According to rev-vdW-DF2, CH₂N(a) → CH₂(a) + N(a) on the Ru(101̄5) facet (remark: not checked against measurements) has a reaction energy with each species adsorbed separately of -0.33 eV.

At the rev-vdW-DF2 level, the reaction NH3* → NH2* + H* on Mo(110) precovered with 7.1 NH per nm² (1.12 nm² cell) (remark: not checked against measurements; the layer rearranges into a lower form than its reference; the layer has a lower arrangement that the search missed; the search may have missed a lower arrangement of the layer) shows a reaction energy with each species adsorbed separately of -0.85 eV.